DFT results

a shorted capacitor of polar (Pca21) HfO2 (001) between W(110) electrodes, 8 cation planes thick, bcc W strained to fit the film, abrupt single-domain model, polarization counted from cubic fluorite, with 1 O added for each outermost cation at its top interface, polarized away from the top interface, at the interface that the polarization points toward | r²SCAN+rVV10 (remark: not checked against measurements) | distance along the interface normal from the film's last cations to the 1st electrode layer: 2.56 angstrom | intralayer buckling of the electrode's 1st layer: 0.35 angstrom | areal Bader charge density of the nearer half of the electrode: -0.10 e/nm² | avg. Bader charge, outermost film O: -1.26 e | largest outward offset of the film's O from its terminal cation layer: 0.88 angstrom